## a-InGaZnO4 (cooling rate 3 K/ps), metal with a share of the trapped electrons at an O vacancy (charge 0)
LAK on r2SCAN geometries results
remark: such values missed their lab check, which had only other elements; a learned potential made the glass; some sites may ionize in a larger cell; some sites include a lasting rearrangement of the glass
9-site mean of the magnitude of C_Q = eQV_zz/h for In-115 bound to 5 O: 221 MHz